DFT results

The reaction O-H* + MoO2Cl2 → O-MoO2Cl* + HCl at a full inhibitor layer of tris(dimethylamino)(methyl)silane (bound by SiMe(NMe2)3 + H* → SiC5H15N2* + C2H7N; 1.4 per nm²) on non-crystalline SiO2 with 4.1 surface OH groups per square nanometer (1.45 nm² cell, gas at 10 Pa) was studied in transition-state theory on r2SCAN+rVV10 (remark: not checked against measurements; one patch of a glass that a learned potential made; the slab has a lower form; with estimated vibrations), where its Arrhenius Ea of the reaction from the adsorbed state at 400 °C equals 0.66 eV, its log10 of the forward prefactor in s⁻¹ at 400 °C, with the adsorbed state as the initial state equals 13.2, its log10 of the first-order rate constant for reaction of the adsorbed species, in s⁻¹, at 400 °C equals 8.3, its log10(k_rev/s⁻¹) at 400 °C equals 12.4 and its base-10 logarithm of the reactive sticking coefficient, 400 °C equals -5.4.

Within transition-state theory on optB88-vdW//r2SCAN+rVV10, the reaction N-H* + Hf(MeCp)2Me2 → N-Hf(MeCp)2Me* + CH4 (Hf(MeCp)2Me2 = dimethylbis(methylcyclopentadienyl)hafnium) at a full inhibitor layer of acetylacetone (enol) (bound by Hacac + NH2* → C5H7O2* + NH3; 3.4 per nm²), less one molecule per cell, on a-Si3N4 with 4.3 NH2/nm² and 4.3 NH/nm² (1.16 nm² cell, gas at 10 Pa) (remark: not checked against measurements; its edge-sharing tetrahedra may be unusually reactive; one patch of a glass that a learned potential made; the slab has a lower form; with estimated vibrations) is found to have an Arrhenius Ea of the reaction from the adsorbed state at 250 °C of 2.41 eV, a log10 of the first-order rate constant for reaction of the adsorbed species, in s⁻¹, at 250 °C of -12.0 and a base-10 logarithm of the reactive sticking coefficient, 250 °C of -20.2.